## SrPd4Si2 (P42/mnm)
GGA-PBEsol results
formation energy per atom: -0.75 eV atom⁻¹

## silver metaborate (No. 15), (100) facet, 8.7 Å slab
GGA-PBEsol results
electron affinity χ: 5.18 eV

## Lu2BiO2 (No. 139), (101) facet, 3.6 Å slab
GGA-PBEsol results
density of states within about 0.2 eV of the Fermi energy: 0.322 states/eV per atom

## Mg4IrZn (No. 87), rhodium-for-iridium substitution, substituted fraction x = 1/10
r²SCAN+rVV10 results
ΔE_sub: -0.09 eV